{"compound": "MoPt2-type VNi2", "system": "(001) face, 11.3 Å thick film", "method": "PW91", "average DOS within approximately ±0.2 eV of the Fermi level [states/eV per atom]": 1.200}